Relaxed structures from a DFT study of the etch step (*O)2SiCl2 + HCl(g) + H2O(g) → (*O)SiCl3 + *OH + H2O(g) (HCl breaking the Si-O back bond, with H2O as the proton's relay; once the site has reacted with 1 HCl) on α-cristobalite SiO2(101) with 4.9 Cl per nm²

They can include metastable forms, forms that only their symmetry keeps from distorting, and reference structures, such as a clean host or a free molecule. Many lattices were held, and may come from another functional. Learned potentials proposed many of the starting structures, and made any amorphous part.

A slab (10 Cl, 12 H, 57 O and 32 Si atoms), relaxed in r2SCAN+rVV10 with the first 40 atoms held:
111
Lattice="12.8567 0 0 -2.0524 12.6918 0 0 0 25" pbc="T T F"
H 7.08 2.814 6
H 3.353 5.987 6
H -0.375 9.16 6
H 8.755 12.333 6
H 1.73 0.184 6.474
H 10.859 3.357 6.474
H 7.132 6.53 6.474
H 3.405 9.703 6.474
O 5.86 1.102 7.332
O 2.133 4.275 7.332
O 11.262 7.448 7.332
O 7.535 10.621 7.332
Si 6.589 2.542 7.355
Si 2.862 5.715 7.355
Si -0.866 8.888 7.355
Si 8.264 12.061 7.355
Si 2.254 0.295 7.843
O 9.267 0.518 7.774
Si 11.383 3.467 7.843
O 5.539 3.691 7.774
Si 7.656 6.64 7.843
O 1.812 6.864 7.774
Si 3.929 9.813 7.843
O 10.941 10.037 7.774
O 0 2.816 7.898
O 9.129 5.989 7.898
O 5.402 9.162 7.898
O 1.675 12.335 7.898
Si 5.232 0.017 8.345
O 2.383 1.84 8.29
Si 1.505 3.19 8.345
O 11.512 5.013 8.29
Si 10.634 6.363 8.345
O 7.785 8.186 8.29
Si 6.907 9.536 8.345
O 4.058 11.358 8.29
O 7.806 2.577 8.414
O 4.078 5.75 8.414
O 0.351 8.923 8.414
O 9.481 12.096 8.414
Si 9.101 1.718 8.847
Si 5.377 4.894 8.844
Si 1.649 8.067 8.842
Si 10.779 11.238 8.843
O 10.409 2.667 8.873
O 6.681 5.847 8.865
O 2.953 9.022 8.864
O -0.773 12.195 8.865
O 1.516 3.833 9.828
O 10.656 7.018 9.825
O 7.02 10.128 9.831
O 5.286 0.613 9.853
O 8.864 1.108 10.336
O 5.176 4.301 10.328
O 1.441 7.479 10.325
O 10.577 10.654 10.328
H 5.48 11.931 10.831
Si 0.955 3.646 11.328
Si 10.09 6.842 11.328
Si 6.392 9.994 11.314
Si 4.745 0.508 11.376
O 0.176 2.229 11.387
O 9.296 5.432 11.362
O 5.316 11.198 11.438
O 5.618 8.59 11.486
O 1.975 11.774 11.565
O 3.674 1.692 11.65
O -0.062 4.84 11.7
O 9.088 8.052 11.7
Si 9.497 1.373 11.81
Si 5.781 4.523 11.813
Si 2.066 7.689 11.802
O -0.163 10.242 11.843
Si -1.649 10.868 11.802
O 10.953 0.674 11.877
O 7.247 3.847 11.898
O 3.532 7.014 11.855
O 9.673 2.95 12.098
O 5.948 6.09 12.163
O 2.227 9.252 12.171
O -1.524 12.444 12.158
Si 12.459 1.054 12.32
Si 8.751 4.26 12.322
O 5.973 0.741 12.392
O 2.177 3.699 12.378
O 11.317 6.868 12.38
Si 5.016 7.391 12.372
O 7.601 10.098 12.387
Si 1.322 10.564 12.4
Si 3.484 2.843 12.78
O 4.77 3.813 12.845
Si -0.233 6.019 12.803
O 1.07 6.967 12.84
Si 8.899 9.223 12.818
O 10.227 10.144 12.85
O 8.558 0.669 12.916
Si 7.068 0.561 13.558
H 7.757 11.971 14.127
Cl 8.835 4.856 14.242
Cl 12.442 1.645 14.264
Cl 4.958 7.892 14.325
Cl 1.218 11.015 14.363
Cl 4.858 11.493 14.525
Cl 3.211 2.024 14.598
Cl 8.632 8.403 14.631
Cl -0.456 5.259 14.652
O 8.348 11.713 14.847
H 9.071 12.355 14.819
Cl 6.847 2.042 14.903
H 7.596 12.274 16.333
Cl 9.199 0.194 17.405

A slab (10 Cl, 12 H, 57 O and 32 Si atoms), relaxed in r2SCAN+rVV10 with the first 40 atoms held:
111
Lattice="12.8567 0 0 -2.0524 12.6918 0 0 0 25" pbc="T T F"
H 7.08 2.814 6
H 3.353 5.987 6
H -0.375 9.16 6
H 8.755 12.333 6
H 1.73 0.184 6.474
H 10.859 3.357 6.474
H 7.132 6.53 6.474
H 3.405 9.703 6.474
O 5.86 1.102 7.332
O 2.133 4.275 7.332
O 11.262 7.448 7.332
O 7.535 10.621 7.332
Si 6.589 2.542 7.355
Si 2.862 5.715 7.355
Si -0.866 8.888 7.355
Si 8.264 12.061 7.355
Si 2.254 0.295 7.843
O 9.267 0.518 7.774
Si 11.383 3.467 7.843
O 5.539 3.691 7.774
Si 7.656 6.64 7.843
O 1.812 6.864 7.774
Si 3.929 9.813 7.843
O 10.941 10.037 7.774
O 0 2.816 7.898
O 9.129 5.989 7.898
O 5.402 9.162 7.898
O 1.675 12.335 7.898
Si 5.232 0.017 8.345
O 2.383 1.84 8.29
Si 1.505 3.19 8.345
O 11.512 5.013 8.29
Si 10.634 6.363 8.345
O 7.785 8.186 8.29
Si 6.907 9.536 8.345
O 4.058 11.358 8.29
O 7.806 2.577 8.414
O 4.078 5.75 8.414
O 0.351 8.923 8.414
O 9.481 12.096 8.414
Si 9.107 1.722 8.839
Si 5.378 4.891 8.847
Si 1.648 8.062 8.839
Si 10.774 11.24 8.836
O 10.407 2.681 8.867
O 6.681 5.846 8.867
O 2.949 9.022 8.866
O -0.774 12.194 8.869
O 1.444 3.902 9.779
O 10.685 7.024 9.823
O 7.044 10.151 9.819
O 5.229 0.537 9.926
O 8.927 1.135 10.328
O 5.216 4.266 10.329
O 1.457 7.413 10.304
O 10.546 10.653 10.317
Si 1.18 3.636 11.335
O 9.597 5.206 11.299
Si 10.231 6.692 11.334
O 5.758 8.428 11.307
Si 6.46 9.884 11.3
Si 4.799 0.397 11.496
O 11.303 0.807 11.5
O 0.742 2.096 11.531
O -0.107 10.097 11.626
O 5.33 10.974 11.618
Si 9.752 1.238 11.711
O 7.421 3.798 11.729
O 3.641 6.923 11.729
Si 2.166 7.575 11.747
O 1.981 11.693 11.731
Si 5.945 4.442 11.766
O 9.133 7.767 11.834
Si -1.585 10.739 11.753
O 3.775 1.589 11.924
O 0.042 4.624 11.905
H 5.692 11.822 11.929
O 2.586 3.936 12.055
O 2.307 9.14 12.114
O 6.069 6 12.152
Si -0.149 0.981 12.265
O 9.762 2.764 12.254
Si 8.905 4.121 12.271
O 11.495 6.78 12.337
Si 5.123 7.298 12.25
O 7.711 9.912 12.338
O -1.414 12.272 12.253
Si 1.311 10.38 12.357
O 6.044 0.502 12.565
O 9.023 0.203 12.703
Si 3.628 2.952 12.789
O 1.238 6.819 12.827
Si 8.992 9.056 12.804
O 10.357 9.915 12.789
O 5.068 3.668 12.882
Si -0.1 5.925 12.864
H 7.498 12.474 13.431
Si 6.4 0.363 14.145
Cl 8.863 4.912 14.137
Cl 12.387 1.585 14.188
Cl 5.03 7.886 14.185
Cl 0.915 10.498 14.339
O 8.497 11.762 14.544
Cl 2.844 2.75 14.639
Cl 5.232 11.296 14.646
Cl 8.704 8.458 14.725
Cl 7.513 1.932 14.761
Cl -0.393 5.359 14.776
H 8.14 11.065 15.106
H 9.083 12.3 15.088
Cl 4.752 0.366 15.31

A slab (10 Cl, 12 H, 57 O and 32 Si atoms), relaxed in r2SCAN+rVV10 with the first 40 atoms held:
111
Lattice="12.8567 0 0 -2.0524 12.6918 0 0 0 25" pbc="T T F"
H 7.08 2.814 6
H 3.353 5.987 6
H -0.375 9.16 6
H 8.755 12.333 6
H 1.73 0.184 6.474
H 10.859 3.357 6.474
H 7.132 6.53 6.474
H 3.405 9.703 6.474
O 5.86 1.102 7.332
O 2.133 4.275 7.332
O 11.262 7.448 7.332
O 7.535 10.621 7.332
Si 6.589 2.542 7.355
Si 2.862 5.715 7.355
Si -0.866 8.888 7.355
Si 8.264 12.061 7.355
Si 2.254 0.295 7.843
O 9.267 0.518 7.774
Si 11.383 3.467 7.843
O 5.539 3.691 7.774
Si 7.656 6.64 7.843
O 1.812 6.864 7.774
Si 3.929 9.813 7.843
O 10.941 10.037 7.774
O 0 2.816 7.898
O 9.129 5.989 7.898
O 5.402 9.162 7.898
O 1.675 12.335 7.898
Si 5.232 0.017 8.345
O 2.383 1.84 8.29
Si 1.505 3.19 8.345
O 11.512 5.013 8.29
Si 10.634 6.363 8.345
O 7.785 8.186 8.29
Si 6.907 9.536 8.345
O 4.058 11.358 8.29
O 7.806 2.577 8.414
O 4.078 5.75 8.414
O 0.351 8.923 8.414
O 9.481 12.096 8.414
Si 9.102 1.717 8.85
Si 5.377 4.895 8.841
Si 1.649 8.067 8.841
Si 10.779 11.238 8.844
O 10.407 2.669 8.871
O 6.681 5.847 8.866
O 2.954 9.021 8.865
O -0.772 12.193 8.864
O 1.518 3.847 9.823
O 10.655 7.015 9.826
O 7.013 10.125 9.831
O 5.286 0.607 9.857
O 8.877 1.109 10.341
O 5.173 4.295 10.322
O 1.437 7.476 10.323
O 10.573 10.651 10.327
H 5.506 11.947 10.807
O 0.181 2.202 11.323
Si 0.949 3.625 11.317
Si 10.086 6.836 11.326
Si 6.386 10.005 11.316
Si 4.736 0.496 11.376
O 9.285 5.429 11.36
O 5.325 11.227 11.426
O 5.594 8.611 11.5
O 3.668 1.685 11.645
O 1.966 11.761 11.559
O -0.077 4.807 11.717
O 9.083 8.042 11.703
Si 9.504 1.364 11.824
Si 5.773 4.524 11.805
Si 2.06 7.68 11.8
O -0.171 10.228 11.836
Si -1.654 10.867 11.802
O 10.961 0.682 11.898
O 7.237 3.84 11.9
O 3.528 7.01 11.851
O 9.675 2.949 12.111
O 5.947 6.093 12.143
O 2.217 9.241 12.177
O -1.517 12.439 12.154
Si 12.475 1.058 12.313
Si 8.742 4.251 12.308
O 5.947 0.73 12.412
O 2.164 3.677 12.378
O 11.311 6.849 12.38
Si 5.011 7.391 12.369
O 7.598 10.094 12.38
Si 1.31 10.555 12.398
Si 3.48 2.835 12.775
O 4.759 3.817 12.837
Si -0.238 6.001 12.802
O 1.066 6.946 12.833
Si 8.894 9.225 12.806
O 10.224 10.138 12.847
O 8.533 0.698 12.914
Si 7.066 0.494 13.542
Cl -0.278 1.739 14.211
Cl 8.81 4.859 14.239
Cl 4.959 7.854 14.332
Cl 1.197 11.014 14.36
Cl 4.827 11.423 14.485
Cl 3.244 2.022 14.602
Cl 8.625 8.435 14.636
Cl -0.471 5.28 14.672
Cl 6.802 1.955 14.947
H 10.411 2.697 15.514
Cl 8.379 11.877 15.55
H 10.253 0.476 15.792
H 8.991 2.245 15.868
O 9.921 2.106 16.098

A slab (10 Cl, 12 H, 57 O and 32 Si atoms), relaxed in r2SCAN+rVV10 with the first 40 atoms held:
111
Lattice="12.8567 0 0 -2.0524 12.6918 0 0 0 25" pbc="T T F"
H 7.08 2.814 6
H 3.353 5.987 6
H -0.375 9.16 6
H 8.755 12.333 6
H 1.73 0.184 6.474
H 10.859 3.357 6.474
H 7.132 6.53 6.474
H 3.405 9.703 6.474
O 5.86 1.102 7.332
O 2.133 4.275 7.332
O 11.262 7.448 7.332
O 7.535 10.621 7.332
Si 6.589 2.542 7.355
Si 2.862 5.715 7.355
Si -0.866 8.888 7.355
Si 8.264 12.061 7.355
Si 2.254 0.295 7.843
O 9.267 0.518 7.774
Si 11.383 3.467 7.843
O 5.539 3.691 7.774
Si 7.656 6.64 7.843
O 1.812 6.864 7.774
Si 3.929 9.813 7.843
O 10.941 10.037 7.774
O 0 2.816 7.898
O 9.129 5.989 7.898
O 5.402 9.162 7.898
O 1.675 12.335 7.898
Si 5.232 0.017 8.345
O 2.383 1.84 8.29
Si 1.505 3.19 8.345
O 11.512 5.013 8.29
Si 10.634 6.363 8.345
O 7.785 8.186 8.29
Si 6.907 9.536 8.345
O 4.058 11.358 8.29
O 7.806 2.577 8.414
O 4.078 5.75 8.414
O 0.351 8.923 8.414
O 9.481 12.096 8.414
Si 9.1 1.718 8.846
Si 5.378 4.894 8.844
Si 1.649 8.067 8.842
Si 10.779 11.238 8.843
O 10.408 2.666 8.871
O 6.681 5.848 8.865
O 2.954 9.022 8.864
O -0.773 12.194 8.864
O 1.515 3.83 9.827
O 10.656 7.019 9.824
O 7.013 10.128 9.831
O 5.292 0.614 9.854
O 8.858 1.106 10.334
O 5.183 4.301 10.329
O 1.442 7.48 10.326
O 10.581 10.654 10.33
H 5.505 11.957 10.792
Si 0.957 3.664 11.332
Si 10.099 6.856 11.331
Si 6.39 10.02 11.317
Si 4.739 0.517 11.373
O 0.174 2.254 11.422
O 9.289 5.457 11.384
O 5.336 11.248 11.427
O 5.602 8.628 11.516
O 3.685 1.717 11.64
O 1.953 11.791 11.556
O -0.047 4.874 11.684
O 9.101 8.074 11.696
Si 9.507 1.384 11.8
Si 5.789 4.536 11.812
Si 2.068 7.702 11.801
Si -1.647 10.89 11.802
O 10.957 0.681 11.854
O 7.253 3.857 11.909
O 3.534 7.029 11.854
O -0.169 10.245 11.856
O 9.689 2.966 12.065
O 5.953 6.108 12.143
O -1.511 12.466 12.139
O 2.232 9.27 12.151
Si 12.454 1.062 12.335
Si 8.762 4.264 12.326
O 5.957 0.73 12.409
O 2.191 3.728 12.369
O 11.325 6.888 12.381
Si 5.016 7.402 12.378
O 7.606 10.122 12.379
Si 1.319 10.574 12.397
Si 3.489 2.863 12.774
Si -0.225 6.035 12.806
O 1.071 6.996 12.847
Si 8.902 9.248 12.8
O 8.558 0.73 12.925
O 4.781 3.828 12.851
O 10.216 10.186 12.857
Si 7.079 0.52 13.538
Cl 12.41 1.61 14.282
Cl 8.856 4.813 14.262
Cl 4.96 7.856 14.343
Cl 1.24 11.023 14.363
Cl 4.915 11.445 14.496
Cl 3.203 2.032 14.585
Cl -0.457 5.248 14.636
Cl 8.627 8.474 14.636
Cl 6.808 1.967 14.947
H 10.151 0.805 15.416
H 8.845 1.249 16.086
O 9.733 0.919 16.279
H 10.584 2.204 16.997
Cl 11.251 3.243 17.468

A slab (10 Cl, 12 H, 57 O and 32 Si atoms), relaxed in r2SCAN+rVV10 with the first 40 atoms held:
111
Lattice="12.8567 0 0 -2.0524 12.6918 0 0 0 25" pbc="T T F"
H 7.08 2.814 6
H 3.353 5.987 6
H -0.375 9.16 6
H 8.755 12.333 6
H 1.73 0.184 6.474
H 10.859 3.357 6.474
H 7.132 6.53 6.474
H 3.405 9.703 6.474
O 5.86 1.102 7.332
O 2.133 4.275 7.332
O 11.262 7.448 7.332
O 7.535 10.621 7.332
Si 6.589 2.542 7.355
Si 2.862 5.715 7.355
Si -0.866 8.888 7.355
Si 8.264 12.061 7.355
Si 2.254 0.295 7.843
O 9.267 0.518 7.774
Si 11.383 3.467 7.843
O 5.539 3.691 7.774
Si 7.656 6.64 7.843
O 1.812 6.864 7.774
Si 3.929 9.813 7.843
O 10.941 10.037 7.774
O 0 2.816 7.898
O 9.129 5.989 7.898
O 5.402 9.162 7.898
O 1.675 12.335 7.898
Si 5.232 0.017 8.345
O 2.383 1.84 8.29
Si 1.505 3.19 8.345
O 11.512 5.013 8.29
Si 10.634 6.363 8.345
O 7.785 8.186 8.29
Si 6.907 9.536 8.345
O 4.058 11.358 8.29
O 7.806 2.577 8.414
O 4.078 5.75 8.414
O 0.351 8.923 8.414
O 9.481 12.096 8.414
Si 9.101 1.718 8.848
Si 5.377 4.894 8.842
Si 1.649 8.067 8.842
Si 10.779 11.238 8.843
O 10.408 2.668 8.871
O 6.681 5.846 8.866
O 2.954 9.021 8.864
O -0.773 12.194 8.864
O 1.516 3.832 9.828
O 10.659 7.022 9.824
O 7.016 10.126 9.831
O 5.291 0.608 9.857
O 8.861 1.113 10.337
O 5.171 4.297 10.324
O 1.441 7.477 10.325
O 10.581 10.642 10.324
H 5.496 11.944 10.819
Si 0.963 3.637 11.331
O 9.299 5.425 11.342
Si 10.094 6.836 11.325
Si 6.387 10.002 11.314
Si 4.744 0.498 11.379
O 0.188 2.224 11.398
O 5.318 11.215 11.427
O 5.605 8.604 11.498
O 1.961 11.768 11.551
O 3.683 1.691 11.653
O -0.055 4.834 11.703
O 9.088 8.037 11.716
O 10.966 0.673 11.841
Si 9.511 1.364 11.81
Si 5.781 4.521 11.805
Si 2.067 7.687 11.801
O -0.166 10.225 11.848
Si -1.645 10.87 11.796
O 7.247 3.84 11.882
O 3.533 7.011 11.854
O 9.682 2.947 12.106
O 5.953 6.09 12.144
O -1.508 12.443 12.135
O 2.23 9.25 12.166
Si 12.463 1.045 12.33
Si 8.752 4.252 12.295
O 5.959 0.711 12.417
O 2.192 3.705 12.374
O 11.315 6.852 12.385
Si 5.018 7.387 12.371
O 7.603 10.1 12.375
Si 1.319 10.559 12.397
Si 3.492 2.842 12.782
O 4.782 3.811 12.847
Si -0.227 6.012 12.801
O 1.068 6.969 12.84
Si 8.898 9.231 12.804
O 10.22 10.156 12.845
O 8.556 0.688 12.909
Si 7.086 0.507 13.546
Cl 8.802 4.897 14.215
Cl 12.43 1.594 14.267
Cl 4.968 7.856 14.332
Cl 1.23 11.02 14.359
Cl 4.895 11.442 14.515
Cl 3.22 2.03 14.602
Cl -0.447 5.252 14.657
Cl 8.624 8.488 14.654
Cl 6.838 1.978 14.932
H 9.114 2.451 15.746
H 10.333 3.232 16.238
O 9.887 2.381 16.322
H 9.153 2.127 17.908
Cl 8.489 1.955 19.024

A slab (10 Cl, 12 H, 57 O and 32 Si atoms), relaxed in r2SCAN+rVV10 with the first 40 atoms held:
111
Lattice="12.8567 0 0 -2.0524 12.6918 0 0 0 25" pbc="T T F"
H 7.08 2.814 6
H 3.353 5.987 6
H -0.375 9.16 6
H 8.755 12.333 6
H 1.73 0.184 6.474
H 10.859 3.357 6.474
H 7.132 6.53 6.474
H 3.405 9.703 6.474
O 5.86 1.102 7.332
O 2.133 4.275 7.332
O 11.262 7.448 7.332
O 7.535 10.621 7.332
Si 6.589 2.542 7.355
Si 2.862 5.715 7.355
Si -0.866 8.888 7.355
Si 8.264 12.061 7.355
Si 2.254 0.295 7.843
O 9.267 0.518 7.774
Si 11.383 3.467 7.843
O 5.539 3.691 7.774
Si 7.656 6.64 7.843
O 1.812 6.864 7.774
Si 3.929 9.813 7.843
O 10.941 10.037 7.774
O 0 2.816 7.898
O 9.129 5.989 7.898
O 5.402 9.162 7.898
O 1.675 12.335 7.898
Si 5.232 0.017 8.345
O 2.383 1.84 8.29
Si 1.505 3.19 8.345
O 11.512 5.013 8.29
Si 10.634 6.363 8.345
O 7.785 8.186 8.29
Si 6.907 9.536 8.345
O 4.058 11.358 8.29
O 7.806 2.577 8.414
O 4.078 5.75 8.414
O 0.351 8.923 8.414
O 9.481 12.096 8.414
Si 9.101 1.717 8.85
Si 5.377 4.894 8.843
Si 1.649 8.066 8.842
Si 10.779 11.239 8.842
O 10.407 2.668 8.871
O 6.681 5.848 8.866
O 2.954 9.021 8.865
O -0.772 12.192 8.865
O 1.514 3.838 9.826
O 10.653 7.019 9.825
O 7.021 10.125 9.833
O 5.289 0.61 9.856
O 8.867 1.108 10.338
O 5.174 4.295 10.324
O 1.436 7.473 10.322
O 10.578 10.652 10.328
H 5.493 11.943 10.863
Si 0.949 3.622 11.323
O 9.289 5.412 11.339
Si 10.087 6.817 11.324
Si 6.377 9.985 11.306
Si 4.735 0.491 11.373
O 0.185 2.2 11.352
O 5.305 11.19 11.437
O 5.601 8.582 11.47
O 1.961 11.755 11.537
O 3.668 1.677 11.651
O -0.073 4.811 11.713
O 9.071 8.015 11.713
Si 9.51 1.365 11.816
Si 5.778 4.51 11.808
Si 2.056 7.674 11.8
Si -1.65 10.87 11.802
O 10.961 0.671 11.865
O 7.242 3.831 11.895
O 3.523 6.998 11.853
O -0.171 10.226 11.851
O 9.678 2.946 12.102
O 5.945 6.08 12.156
O 2.222 9.236 12.17
O -1.523 12.435 12.171
Si 12.462 1.054 12.333
Si 8.748 4.247 12.313
O 5.946 0.7 12.415
O 2.172 3.683 12.374
O 11.307 6.843 12.382
Si 5.009 7.377 12.357
O 7.583 10.072 12.389
Si 1.319 10.552 12.39
Si 3.478 2.83 12.778
O 4.766 3.801 12.839
Si -0.241 5.995 12.81
O 1.059 6.951 12.834
Si 8.896 9.214 12.789
O 10.222 10.125 12.837
O 8.54 0.685 12.905
Si 7.069 0.567 13.556
Cl 12.481 1.708 14.233
Cl 8.821 4.878 14.225
Cl 4.963 7.887 14.313
Cl 1.245 11.024 14.352
Cl 4.911 11.489 14.547
Cl 3.218 2.02 14.602
H 7.483 11.542 14.587
Cl -0.468 5.263 14.668
Cl 8.633 8.469 14.655
Cl 6.818 2.035 14.908
O 8.35 11.851 14.885
H 8.696 11.127 15.422
H 10.174 0.522 15.965
Cl 10.003 1.499 16.826

A slab (10 Cl, 10 H, 56 O and 32 Si atoms), relaxed in r2SCAN+rVV10 with the first 40 atoms held:
108
Lattice="12.8567 0 0 -2.0524 12.6918 0 0 0 25" pbc="T T F"
H 7.08 2.814 6
H 3.353 5.987 6
H -0.375 9.16 6
H 8.755 12.333 6
H 1.73 0.184 6.474
H 10.859 3.357 6.474
H 7.132 6.53 6.474
H 3.405 9.703 6.474
O 5.86 1.102 7.332
O 2.133 4.275 7.332
O 11.262 7.448 7.332
O 7.535 10.621 7.332
Si 6.589 2.542 7.355
Si 2.862 5.715 7.355
Si -0.866 8.888 7.355
Si 8.264 12.061 7.355
Si 2.254 0.295 7.843
O 9.267 0.518 7.774
Si 11.383 3.467 7.843
O 5.539 3.691 7.774
Si 7.656 6.64 7.843
O 1.812 6.864 7.774
Si 3.929 9.813 7.843
O 10.941 10.037 7.774
O 0 2.816 7.898
O 9.129 5.989 7.898
O 5.402 9.162 7.898
O 1.675 12.335 7.898
Si 5.232 0.017 8.345
O 2.383 1.84 8.29
Si 1.505 3.19 8.345
O 11.512 5.013 8.29
Si 10.634 6.363 8.345
O 7.785 8.186 8.29
Si 6.907 9.536 8.345
O 4.058 11.358 8.29
O 7.806 2.577 8.414
O 4.078 5.75 8.414
O 0.351 8.923 8.414
O 9.481 12.096 8.414
Si 9.107 1.724 8.834
Si 5.379 4.892 8.849
Si 1.648 8.062 8.84
Si 10.774 11.24 8.835
O 10.407 2.681 8.866
O 6.682 5.847 8.866
O 2.949 9.022 8.865
O -0.775 12.195 8.868
O 1.439 3.876 9.79
O 10.692 7.035 9.818
O 7.037 10.157 9.818
O 5.237 0.536 9.924
O 8.927 1.147 10.328
O 5.223 4.277 10.337
O 1.46 7.412 10.304
O 10.547 10.639 10.311
O 9.574 5.262 11.309
Si 10.228 6.74 11.334
O 5.778 8.436 11.327
Si 6.456 9.903 11.303
O 11.325 0.842 11.449
Si 1.18 3.68 11.356
Si 4.784 0.408 11.488
O -0.121 10.081 11.645
O 5.301 10.973 11.607
Si 9.787 1.289 11.683
O 0.731 2.163 11.657
O 7.422 3.818 11.748
O 3.644 6.946 11.736
Si 2.17 7.602 11.744
Si -1.584 10.76 11.744
O 1.939 11.72 11.72
Si 5.941 4.455 11.781
O 9.148 7.844 11.809
O 3.774 1.622 11.879
O 0.051 4.703 11.875
H 5.626 11.842 11.888
O 2.595 3.987 12.058
O 2.319 9.173 12.076
O 9.785 2.811 12.227
O 6.06 6.01 12.178
O -1.375 12.305 12.177
Si -0.154 0.984 12.282
Si 8.907 4.159 12.277
O 11.485 6.829 12.346
Si 5.123 7.317 12.271
O 7.704 9.973 12.344
Si 1.305 10.39 12.351
O 6.018 0.492 12.574
O 9.046 0.252 12.679
Si 3.618 2.966 12.772
O 1.233 6.88 12.84
Si 8.984 9.106 12.812
O 10.321 10.015 12.811
O 5.061 3.674 12.891
Si -0.102 5.978 12.863
H 7.434 12.597 13.461
Cl 8.884 4.931 14.148
Si 6.398 0.391 14.153
Cl 12.238 1.35 14.225
Cl 5.013 7.924 14.196
Cl 0.946 10.488 14.339
Cl 2.801 2.675 14.595
Cl 7.458 2.018 14.714
Cl 8.703 8.497 14.715
Cl 5.369 11.402 14.662
Cl -0.388 5.363 14.759
Cl 4.779 0.331 15.35
